DFT results

CoNiAl2 (P4/mmm), (110) face, 11.9 Å film
functional: PET-OMat-S (machine-learned potential)
surface formation energy: 1.76 J/m2

PtCu6 (C2/m), (100) face, 4.3 Å film
functional: DFT (r2SCAN)
remark: doubtful: it includes the strain energy of another functional's geometry
surface formation energy: 1.62 J/m2